First-principles data

ωB97M-V//r2SCAN+rVV10 predicts that the reaction O-H* + Hf(MeCp)2Me(OMe) → O-Hf(MeCp)2(OMe)* + CH4 (Hf(MeCp)2Me(OMe) = methoxo(methyl)bis(methylcyclopentadienyl)hafnium) at a full inhibitor layer of (dimethylamino)trimethylsilane (bound by SiMe3(NMe2) + H* → SiC3H9* + C2H7N; 2.8 per nm²) on a-SiO2 with a surface OH coverage of 4.1 per nm² (simulation cell cross-section 1.45 nm²) (remark: not checked against measurements; a structure isn't fully relaxed; from a constrained structure, not a true saddle; one patch of a glass that a learned potential made; the slab has a lower form) has a transition-state level, with the zero of energy at the separated reactants of 2.48 eV, an activation energy from the adsorbed state of 3.33 eV and a ΔETS = ETS(with inhibitor) − ETS(without inhibitor), best site on each surface of 3.09 eV.